First-principles data

rev-vdW-DF2 gives C in place of one Rh atom 0.8 Å below the Si-terminated MnP-type RhSi(011) surface (axes b < a < c, C relaxes off the site) a height of C above the clean surface's top atoms of 0.01 Å, a displacement of C from the lattice site of 1.68 Å, a distance from C to the nearest Si of 1.83 Å, a distance from C to the nearest Rh of 1.98 Å, a Bader charge of C of -1.57 e and a largest displacement of a host atom of 0.29 Å.

rev-vdW-DF2 gives C_Ru in RuSi(110) (CsCl type, Ru/Si termination, depth 4.2 Å) (C displaced from the lattice site after relaxation) a height of C above the clean surface's top atoms of -3.15 Å, a displacement of C from the lattice site of 2.09 Å, a distance from C to the nearest Si of 1.80 Å, a distance from C to the nearest Ru of 2.09 Å, a Bader charge of C of -1.77 e and a largest displacement of a host atom of 0.38 Å.